amorphous In-Ga-Zn oxide (In:Ga:Zn = 1:1:4), In atom (with a share of the trapped electrons; neighbours O at 2.18, 2.22, 2.37 and 2.41 Å; nearest metal Zn at 2.70 Å; 1.45 Å from the defect) at an O vacancy with one H 3.0 Å away (charge -1; as H on metal; the missing O was bonded to 1 In and 2 Zn; the metals nearest to the vacant site are In at 1.5 Å, Zn at 1.7 Å, Zn at 2.6 Å, Ga at 3.1 Å and Zn at 3.1 Å); r2SCAN ΔSCF (remark: not checked against measurements; a learned potential made the glass; metals trap two of the electrons, and in HSE06 such forms are almost never as stable as charge +1; without the cell's charged background, about 0.2 eV higher per unit of positive charge); In 3d core-level shift (CLS) from the mean In binding energy in the pristine film: -0.21 eV
OH-terminated amorphous Ta₂O₅ (4.7 OH nm⁻²), surface Ta atom (bonded to 5 O, and to Br of the adsorbate; 1.9 Å below the adsorbate-free surface's top heavy atom) beside reacted HBr (split into Br (on Ta) and H (on O)), coverage 0.79 per nm²; PBEsol ΔSCF on r2SCAN+rVV10 geometries (remark: its lab check passed, but had no case like this; one small patch, and a learned potential made the glass; the surface is metastable, as it has a lower form; its calibration, in a metal, may not carry over; other products may be lower; less sure for a transition metal in a compound); Ta 4f7/2 core ionization energy (relative to the vacuum level of the surface with no adsorbate, calibrated using one experimental peak): 30.47 eV
one H atom captured in an O vacancy in a-InGaMgO_x (In:Ga:Mg = 1:1:1), charge +1, with H bonded to Ga at 1.61 Å, In at 2.15 Å, and 2.68 Å from the nearest O; r2SCAN meta-GGA (remark: a learned potential made the glass; this method's wavenumbers just missed their lab check); top harmonic frequency among the H vibrations: 1728 cm⁻¹; net Bader charge of H: -0.46 e
amorphous oxide with a metal composition of In:Ga:Zn = 1:4:1, Ga atom (bonded to 5 O at 1.87 to 2.02 Å), defect-free, quenched sample 6; r2SCAN meta-GGA (remark: such values missed their lab check; a learned potential made the glass); ⁷¹Ga quadrupolar coupling constant C_Q: -14.5 MHz; η (EFG): 0.87
amorphous oxide with a metal composition of In:Ga:Zn = 3:1:1, In atom (bonded to 6 O; 3.36 Å from the defect) at an O vacancy holding two H (charge +2; as one H on metal and a hydroxyl; the missing O was bonded to 1 In and 2 Ga; nearest metals Ga at 1.9 Å, Ga at 2.2 Å, In at 2.8 Å, In at 3.4 Å and In at 3.5 Å); LAK on r2SCAN geometries (remark: such values missed their lab check, which had only other elements; a learned potential made the glass); ¹¹⁵In quadrupolar coupling constant C_Q: 153 MHz
MgO (Fm-3m), F on O's site next to a vacancy of Mg, charge +2, spin 3/2, about C2v symmetry, nucleus: O with 5 Mg at 2.13 to 2.25 Å, 2.96 Å from the atom with the most spin; r2SCAN on HSE06 geometries (remark: HSE06, which gave the structure, may spread the hole too far); ¹⁷O NQCC: -10.6 MHz; Voronoi spin population of the atom: 0.620 electrons
cubic Y2O3 (Ia-3), Ca on Y's site next to Ca on Y's site, charge -1, spin 1/2, on the Y site with 6 O at a mean 2.28 Å and the Y site with 6 O at a mean 2.28 Å, about C1 symmetry, nucleus: Y with 6 O at 2.23 to 2.32 Å, 2.32 Å from the atom with the most spin; PBEsol on HSE06 geometries (remark: this charge is never the stable one); Voronoi spin population of the atom: -0.008 electrons
HZO (Pc, No. 7), (F_O–Si_Hf) defect complex, polar orthorhombic phase, Hf and Zr in alternate (001) planes, charge 0, spin 1/2, on the O site with 2 Hf and 1 Zr at a mean 2.11 Å, about C1 symmetry, nucleus: O with 1 Hf at 2.09 Å and 2 Zr at 2.09 to 2.17 Å, 2.53 Å from the atom with the most spin; PBEsol on HSE06 geometries (remark: this charge is never the stable one); isotropic part of the ¹⁷O hyperfine tensor: -30.3 MHz; ¹⁷O anisotropic hfi parameter (A∥ − a)/2: -3.82 MHz; ¹⁷O NQCC: 1.05 MHz; Voronoi spin population of the atom: 0.041 electrons
gas-phase proton-transfer reaction SiBr₄ + PH₃ → PH₂SiBr₃ + HBr; ωB97M-V//ωB97X-D3(BJ) (remark: this method missed its lab check on activation energies); enthalpy of the singlet transition state relative to the separated reactants at 298 K: 154.9 kJ/mol
hydroxylated alpha-Al₂O₃ (11̄02) carrying 4.1 × 10¹⁴ terminal and 4.1 × 10¹⁴ bridging OH per cm², band of the bend of OH bonded to Al (the lower in wavenumber of 2 such; one mode per cell) at the reacting site after the step O-H* + HfCl4 → O-HfCl3* + HCl, 1.2 nm² cell; r2SCAN+rVV10 (remark: such values missed their lab check in r2SCAN+rVV10; the product may have lower forms); harm. freq.: 745 cm⁻¹; harmonic frequency of the deuterated isotopologue (D replacing H): 573 cm⁻¹
Co-for-Ni substitution at the Σ7 (321)[1̄11] STGB of CsCl-type NiAl, substituting on the most compressed Ni site, one solute atom per 0.92 nm²; r2SCAN meta-GGA (remark: not checked against measurements); segregation energy E_seg (zero: solute substituting in bulk NiAl, negative: bound): 0.15 eV
missing O atom near the interface of amorphous HfO₂ with amorphous Al₂O₃, 5.0 Å into the amorphous Al2O3 from interface 1; TASK (remark: one site in one model; shallow levels aren't counted; includes a wider rearrangement of the stack; a lower state of another sort isn't counted; a lower structure may be missing); equilibrium charge state for EF = E_VBM of a-HfO₂: 2 e; q at EF = E_CBM of amorphous HfO₂: 0.00 e
(110)-oriented α-PdCl₂, reaction Pd(PEt3)* + PEt3(g) → Pd(PEt3)2* at a top Pd atom (originally bonded to 4 Cl), 1.55 nm² cell; HSE06-D3(BJ)//r2SCAN+rVV10 (remark: not checked against measurements); ΔE_uptake of the ligand: -1.94 eV
[Sb(C₂H₄NO₂)₂(OH)(H₂O)] dissolved in water, distorted pentagonal pyramidal, singlet, ligand bound by 2 amine N and 2 carboxyl O; ligand, in any protonation state: glycinate; ωB97M-V/SMD//B3LYP-D4 with no outer waters; lowest Sb–O(carboxyl) Wiberg bond index: 0.25; highest WBI among the bonds from Sb to the ligand's carboxyl O atoms: 0.29; minimum ligand amine N–Sb bond order (Wiberg): 0.37; largest Sb–N(amine) Wiberg bond index of the ligand: 0.40; Sb–OH Wiberg bond index: 0.71; WBI(Sb–OH₂): 0.13
amorphous oxide with a metal composition of In:Ga:Zn = 2:1:3, In atom (bonded to 6 O at 2.09 to 2.35 Å), defect-free, quenched sample 7; r2SCAN meta-GGA (remark: such values missed their lab check, which had only other elements; a learned potential made the glass); ¹¹⁵In quadrupolar coupling constant C_Q: 170 MHz; η (EFG): 0.37
gaseous CH2FCH2F, name: 1,2-difluoroethane; G0W0@ωB97X-D3(BJ)//ωB97X-D3(BJ); ionization energy of occupied level 1, counted from the highest, degenerate levels grouped: 12.8 eV; ionization energy of occupied level 2, counted from the highest, degenerate levels grouped: 13.4 eV; ionization energy of occupied level 3, counted from the highest, degenerate levels grouped: 13.5 eV; ionization energy of occupied level 4, counted from the highest, degenerate levels grouped: 15.0 eV; ionization energy of occupied level 5, counted from the highest, degenerate levels grouped: 16.6 eV; ionization energy of occupied level 6, counted from the highest, degenerate levels grouped: 17.5 eV
•Ge≡Si3 dangling-bond center close to the SiO₂/relaxed Si₀.₇₅Ge₀.₂₅(001) interface, 0.5 Å into the Si0.75Ge0.25 from interface 2, total charge +1, reaction: Ge-H → bare Ge + H in a nearby bond; HISS (remark: one path at one site in one model; the products have a lower arrangement; the same calculation in HSE06 missed its lab check); EFS relative to neutral passivated site + hole at Si₀.₇₅Ge₀.₂₅ VBM: 1.73 eV
gaseous MoCl5(NH2), name: amidopentachloromolybdenum; CCSD(T)//ωB97X-D3(BJ) (remark: not checked against measurements; a large triples correction); AIE (cation rearranges): 8.91 eV; VDE (anion): 4.45 eV
the reaction MoF5* → MoF4* + F* on Si-terminated Mo3Si(110) precovered with 7.4 Cl per nm², 1.35 nm² cell; rev-vdW-DF2 (remark: the saddle has no imaginary mode on a rigid slab; the layer rearranges into a higher form than its reference, and a lower one may exist); Mo–F distance in the transition state, breaking bond: 3.08 Å; net Bader charge of the adsorbate at the transition state: -2.35 e; ZPE(TS) − ZPE(reactant state): -0.03 eV
a-InGaZnO₄ (6.9 OH/nm²), band of the antisymmetric deformation of SiH3 bonded to O (mixed with the umbrella of SiH3 bonded to O; Si-O stretch of O bonded to Ga and Si; the higher in wavenumber of 2 such; one mode per cell) at the reacting site before the step O-SiH3* + H2O → O-SiH2(OH)* + H2 (earlier: SiH3(NiPr2) binds at O-H and loses NiPr2 as HNiPr2), 1.2 nm² cell; r2SCAN+rVV10 (remark: such values missed their lab check in r2SCAN+rVV10; one small patch, and a learned potential made the glass); harm. freq.: 988 cm⁻¹
baddeleyite (zirconia), (Ti_Zr–Y_Zr) defect complex, charge 0, spin 1/2, about C1 symmetry, nucleus: Ti with 6 O at 1.85 to 2.14 Å, part of the defect, 2.85 Å from the atom with the most spin; DD-PBE0 on HSE06 geometries (remark: transition-metal guests' couplings missed their lab check; a lower, rearranged state exists); isotropic hyperfine parameter a for ⁴⁷Ti: 0.96 MHz; A_dip(⁴⁷Ti) (A∥ = A_iso + 2A_dip): 0.07 MHz
Mn grain-boundary diffusion in the (112̄2)[11̄00] symmetric tilt GB of HCP Ru; RPBE (remark: the same calculation in r2SCAN missed its lab check); energy of Mn in the substitutional position above its ground-state configuration there: 0.00 eV; energy of substitutional Mn paired with an Ru-site vacancy, relative to the lowest-energy Mn state there: 2.11 eV; relative stability of the Mn interstitial/interstitialcy (energy above the lowest-energy Mn state there): 2.52 eV
CH₃NN(a) → CH₂NN(a) + H(a) on the Pt(111) facet; harmonic transition-state theory on rev-vdW-DF2 (remark: this method missed its lab check on barriers); log10 kf(200 °C) in s⁻¹: 2.2; log10 kf(300 °C) in s⁻¹: 4.0; log10 kf(400 °C) in s⁻¹: 5.2; log10(k_rev/s⁻¹) at 300 °C, per site at unit coverages: 4.5
perovskite SrTiO3 with 7 Sn for Ti in 8 formula units, one quasi-random cell, stress-free, space group P-1, pseudocubic axes a ≤ b ≤ c; r2SCAN+rVV10 (remark: this method missed its lab check; omits the quantum motion that keeps real SrTiO3 non-polar); polar soft-mode frequency ωSM along a: 152 cm⁻¹; frequency of the b-polarised soft phonon: 107 cm⁻¹; Δε_soft/ε_ion along a: 0.13; fraction of the c-axis ionic permittivity due to the soft mode: 0.08
gaseous ScCp2Br, name: bromobis(cyclopentadienyl)scandium; ωB97M-V//ωB97X-D3(BJ); contribution of carbon 2p atomic orbitals to the molecular orbital that loses an electron on vertical ionization: 62 %; contribution of bromine 4p atomic orbitals to the molecular orbital that loses an electron on vertical ionization: 34 %; rms radius of the hole orbital for vertical ionization: 2.7 Å
SiO₂(101) (α-cristobalite, 4.9 single silanols/nm²), band of the O-H stretch of OH bonded to Hf (the higher in wavenumber of 2 such; one mode per cell) at the reacting site before the step O-HfCl(OH)2* + H2O → O-Hf(OH)3* + HCl (earlier: HfCl4 binds at O-H and loses Cl as HCl, then H2O replaces the grafted group's Cl with OH, releasing HCl (twice)), 1.6 nm² cell; r2SCAN+rVV10 (remark: such values missed their lab check in r2SCAN+rVV10); harm. freq.: 3856 cm⁻¹; anharmonic frequency (Morse estimate): 3670 cm⁻¹; harmonic frequency of the deuterated isotopologue (D replacing H): 2809 cm⁻¹
(0001) surface of β-Si₃N₄ with NH₂ and NH coverages of 6.0 and 6.0 nm⁻², O atom (in a molecule with no bond to the surface; bonded to C; accepting an H bond from N) of intact adsorbed EtCOOH, coverage 0.67 per nm²; r2SCAN ΔSCF on r2SCAN+rVV10 geometries (remark: its lab check passed, but had no case like this); O 1s core ionization energy (relative to the vacuum level of the surface with no adsorbate, calibrated using one experimental peak): 535.68 eV
amorphous In-Zn oxide (In:Zn = 1:2), O atom (neighbours Zn at 1.95 Å (which has 5 O), Zn at 1.97 Å (4 O), Zn at 2.00 Å (5 O), In at 2.14 Å (6 O); 3.02 Å from the defect) at an O vacancy with one H 2.7 Å away (charge 0; as H on metal; the missing O was bonded to 1 In and 3 Zn; the metals nearest to the vacant site are Zn at 1.8 Å, Zn at 1.9 Å, Zn at 1.9 Å, In at 2.6 Å and In at 2.9 Å); HSE06 on r2SCAN geometries (remark: a learned potential made the glass; it may ionize in a larger cell; this form is never the stable one in HSE06); l = 0 component of the spin population in the atom's PAW augmentation sphere: 0.004 electrons; p-orbital spin population in the atom's PAW sphere: 0.032 electrons
hexagonal lanthanum oxide (P3̄m1, No. 164), Co_La defect, charge +2, spin 3, about Cs symmetry, nucleus: Co with 4 O at 1.79 to 1.84 Å, part of the defect and with the most spin; PBEsol on HSE06 geometries (remark: transition-metal guests' couplings missed their lab check; a lower, rearranged state exists; not a gapped ground state in this method; the orbital term is left out, and may be large); isotropic HFC a_iso for cobalt-59: -73.8 MHz; axial part (A∥ − A_iso)/2 of the ⁵⁹Co hyperfine coupling: -1.77 MHz
dissociation of adsorbed Si₂H₆ into adsorbed SiH₃SiH₂ and adsorbed H on the Si-terminated (011) surface of PtSi (b < a < c setting) precovered with 17.7 Pt per nm², 1.58 nm² cell; harmonic transition-state theory on optB88-vdW//rev-vdW-DF2 (remark: the same calculation in rev-vdW-DF2 missed its lab check on clean surfaces' barriers; a pose with a barely broken bond is lower; an adsorbed state may be short-lived; no saddle, as the path falls straight to the products; may be too fast, as any rise to the separated fragments isn't counted; a reactant or product has no intact minimum); log10(k_rev/s⁻¹) at 300 °C, per site at unit coverages: 0.7
nonpolar orthorhombic Pbcn polymorph of HfO₂ at an Gd cation fraction of 6.25% and a compensating O-vacancy site fraction of 1.56%, clamped to the polar phase's (001) plane at -2% biaxial strain, in its own lowest orientation, one quasi-random Hf30Gd2O63 cell; r2SCAN meta-GGA (remark: not checked against measurements); smallest of the three pseudocubic lattice parameters: 4.948 Å; length of the middle pseudocubic axis: 5.162 Å; max(apc, bpc, cpc): 5.732 Å
aqueous reaction with reactants NH₂OH and Si₂H₆ and products SiH₂(ONH₂)(SiH₃) and H₂, undissociated molecules at 1 mol/L in pure water, no explicit solvent; ωB97M-V/C-PCM//B3LYP-D4 (remark: checked against only a few measurements); ΔG of reaction (25 °C): -44.3 kJ/mol